NaBi3O4Br2 (Amm2), (110) surface, 3.9 Å film / HSE06 / surface energy σ: 0.38 J m⁻²
Mg3Zn3S4Se2 (Cm, monoclinic) / HSE06 / a-axis length: 14.72 Å / b-axis lattice constant: 3.988 Å / cell length c: 9.481 Å
Nb2S (C2/m, monoclinic), N substituting for S (site 1 of 2), 1 in 12 / r2SCAN / density of electronic states g(E) within roughly 0.4 eV on either side of the Fermi level: 0.536 states/eV per atom
HfZrSn2Se8, sheet / LDA (remark: doubtful: it includes the strain energy of another functional's geometry) / enthalpy of mixing from the two-dimensional end members ZrSnSe4 and HfSnSe4 of the same structure type: 0.083 meV atom⁻¹
Ti2Ag (I4/mmm, tetragonal), Li substituting for Ag, 1 in 9 / r²SCAN+SOC (remark: doubtful: it includes the strain energy of another functional's geometry) / substitutional energy: 0.47 eV
Ti4Mo (I4/m, tetragonal), (110) surface, 10.1 Å film / r2SCAN / workfunction: 3.47 eV
WMo2S3Se3 (P3m1, trigonal), neutral Se vacancy (site 2 of 3), 36-atom cell, from the pure elements / LDA (remark: doubtful: it includes the strain energy of another functional's geometry) / energy of formation: 3.01 eV
LaY5Sb6 (C2/m), Sm substituting for Y (site 3 of 3), 1 in 15 / SevenNet-0 (machine-learned potential) / substitutional energy: -0.04 eV
Ti6BP2 (P-62m, hexagonal), (10-10) surface, 5.6 Å film / HSE06 (remark: doubtful: it includes the strain energy of another functional's geometry) / surface energy σ: 2.50 J m⁻²
ScMn6Ge6 (P6/mmm, hexagonal) / PBEsol+DMFT / long-time d-shell moment in the paramagnet (maximum over sites): 1.816 μ_B / largest unscreened (instantaneous) d-shell local moment: 2.563 μ_B
VPd7 (I4/mmm, tetragonal), (100) surface, 7.7 Å film / MEAM (force field) / surface energy σ: 1.95 J m⁻²
KBaSb (F-43m, cubic), (110) surface, 11.5 Å film / HISS / calculated E_gap: 1.44 eV
Ca6YSe8 (I4/mmm, tetragonal) / mBEEF / density of electronic states g(E) within roughly 0.4 eV on either side of the Fermi level: 0.422 states/eV per atom
Ti2VSi2Ge (Cmmm) / PBEsol / a-axis length: 3.527 Å / b-axis lattice constant: 4.270 Å / cell length c: 11.18 Å / ρ_calc: 5.432 g/cm3 / average nearest-neighbor distance: 2.538 Å / average distance d_avg from Ti to the 12 nearest atoms: 2.750 Å
PbCd3Se2Te2 (Amm2), (010) surface, 5.0 Å film / PBEsol / surface energy σ: 0.32 J m⁻²
Ca2ZnGa4Al3 (P-4m2, tetragonal), neutral Ga interstitial, 30-atom cell / PBEsol / density of electronic states g(E) within roughly 0.4 eV on either side of the Fermi level: 0.296 states/eV per atom
La2Ru3CoGa4 (C222, orthorhombic) / r2SCAN / a-axis length: 6.196 Å / b-axis lattice constant: 6.208 Å / cell length c: 9.576 Å
Ta4W (I4/m), (100) surface, 3.6 Å film / HSE06 (remark: doubtful: it includes the strain energy of another functional's geometry) / surface energy σ: 3.14 J m⁻²
Zr2PS2 (R-3m, rhombohedral) / LDA / calculated E_gap: 0.00 eV
CoPt3 (I4/mmm, tetragonal), (100) surface, 3.8 Å film / MEAM (force field) (remark: doubtful: this method may have relaxed the cell to another structure than the given one) / surface energy σ: 3.04 J m⁻²
InGa4N2As3 (R3m, rhombohedral), (11-20) surface, 5.6 Å film / r2SCAN (remark: doubtful: the cell's symmetry or starting geometry may have kept it from a lower structure) / surface energy σ: 0.38 J m⁻²
CoCuAl (F-43m, cubic), Zn substituting for Cu, 1 in 8 / PBEsol / substitutional energy: 0.00 eV
InMnVF6 (P312) / r²SCAN+rVV10 / net magnetization: 0.78 μB per atom
Ta3NbCo8 (P-4m2, tetragonal) / PBEsol+DMFT / long-time d-shell moment in the paramagnet (maximum over sites): 0.279 μ_B / largest unscreened (instantaneous) d-shell local moment: 1.755 μ_B
Ir2PdSi2 (P4/mbm, tetragonal), neutral Ir vacancy, 40-atom cell / PBEsol / density of electronic states g(E) within roughly 0.4 eV on either side of the Fermi level: 0.348 states/eV per atom
Cs2TlSb (P21/m, monoclinic), (010) surface, 7.1 Å film / PET-MAD-S 1.6 (machine-learned potential) / surface energy σ: 0.27 J m⁻²
Hf3BSe3 (P21/m), neutral Se vacancy (5-fold site), 28-atom cell, from the pure elements / PBEsol / energy of formation: 3.75 eV
MoSi2C3 (P63mc), neutral Si-on-Mo antisite, 48-atom cell, from the pure elements / r2SCAN / energy of formation: -0.53 eV
BaTlAs (P3m1, trigonal), (11-20) surface, 9.2 Å film / LDA / ionisation energy: 3.75 eV
TaNb2Ru3GeSi2 (Amm2) / r2SCAN / ρ_calc: 9.866 g/cm3 / average nearest-neighbor distance: 2.516 Å / a-axis length: 3.850 Å / b-axis lattice constant: 11.02 Å / cell length c: 6.339 Å / average distance d_avg from Ta to the 15 nearest atoms: 2.959 Å
Y2IrIn (P4/mmm, tetragonal), neutral Y antisite on the Ir site, 32-atom cell, from the pure elements / PBEsol / energy of formation: 2.40 eV
orthorhombic gersdorffite (NiAsS), (100) surface, 11.2 Å film / r2SCAN / surface energy σ: 0.48 J m⁻²